Computed values

crystal  case  functional  remark  result
tetragonal PbTiO3 with a 180° domain wall parallel to (100)  -  HSE06 on r²SCAN+rVV10 geometries  not checked against measurements; may not be converged with the cell's length  areal energy barrier for rigid domain-wall motion by one step 169.6 mJ/m²
180° (010) wall between ferroelectric domains of Pca21 orthorhombic ZrO2  with the tetragonal pattern reversed and the polar layers shifted by half a cell, strained across the polar axis by +3% along a and 0% along b  DFT-PBEsol  not checked against measurements; the path didn't fully converge  rigid-wall hopping barrier for one step, O staying in its cation tetrahedron 324.7 mJ/m²